Formula; Case; Theory; Remark; Result
oxygen vacancy in amorphous In–Al–O (In:Al = 2:1); averaged over sites; DD-PBE0; "a learned potential made the glass; not checked against measurements; leaves out sites that trap nothing, so probably too deep for the whole film; some of its traps are shallow in r2SCAN, and may ionise in a larger cell"; "(+2/0) thermodynamic transition level below the conduction band edge 0.18 eV; E_CBM − ε(+2/0), with any energy-lowering hop made in each charge state 0.12 eV; trap depth of ε(+2/0) below the CBM, no hop between the two charge states 0.54 eV"
Cl on O's site in amorphous In-Ga-Zn oxide (In:Ga:Zn = 1:1:2); mean over sites; DD-PBE0; "a learned potential made the glass; not checked against measurements; some of its traps are shallow in r2SCAN, and may ionise in a larger cell"; (+1/-1) thermodynamic transition level below the conduction band edge -0.53 eV
interstitial O2 in an amorphous In–Ga–Zn oxide with atomic ratio In:Ga:Zn = 2:1:2; void-adjacent site where it sits as triplet O2 in charge state 0, neither O bonded to a metal; HISS; "a learned potential made the glass; not checked against measurements, and a related check on crystals missed; one site in one model"; (-1/-2) thermodynamic transition level below the conduction band edge 1.64 eV
O vacancy holding one H in amorphous In-Si oxide (In:Si = 14:1); averaged over sites; DFT-r2SCAN; "a learned potential made the glass; not checked against measurements; the RPA puts such levels lower in energy; some of its traps are shallow in r2SCAN, and may ionise in a larger cell; leaves out sites that trap nothing; at some sites another trap is over 1 eV lower"; "(+1/-1) thermodynamic transition level below the conduction band edge -1.28 eV; E_CBM − ε(+1/-1), with any energy-lowering hop made in each charge state -1.49 eV"
oxygen vacancy in amorphous In–Ga–Zn–O (In:Ga:Zn = 2:3:1); 174-atom supercell, sample 4; DD-PBE0; "a learned potential made the glass; not checked against measurements"; EC − ε(+2/0) with each charge state at its lowest-energy site 0.29 eV
oxygen vacancy in amorphous Ga–Sn–O (Ga:Sn = 1:1); averaged over sites; DFT-HSE06; "a learned potential made the glass; not checked against measurements; the RPA puts such levels lower in energy; some of its traps are shallow in r2SCAN, and may ionise in a larger cell; at some sites another trap is over 1 eV lower"; "(+2/0) thermodynamic transition level below the conduction band edge -0.06 eV; E_CBM − ε(+2/0), with any energy-lowering hop made in each charge state -0.16 eV; trap depth of ε(+2/0) below the CBM, no hop between the two charge states 0.16 eV"
substitutional chlorine impurity (Cl_O) in amorphous InGaZnO4 prepared by melt quenching at 270 K/ps; O site originally coordinated by Ga (1.84 Å), two Zn (2.05 and 2.18 Å) and In (2.14 Å); HISS; "a learned potential made the glass; not checked against measurements; one site in one model; one of its charges may have a lower form; includes a lasting rearrangement of the glass"; (+1/-1) thermodynamic transition level below the conduction band edge -0.30 eV
interstitial H in amorphous In2O3 (in cells of 150 atoms); 150-atom supercell, sample 4; HSE06 (relaxed in HSE06); "a learned potential made the glass; not checked against measurements; the RPA puts such levels lower in energy"; "E_CBM − ε(+1/-1) for the lowest-energy site at each q (hydride only at q = -1) -1.53 eV; EC − ε(+1/-1) with each charge state at its lowest-energy site -0.93 eV"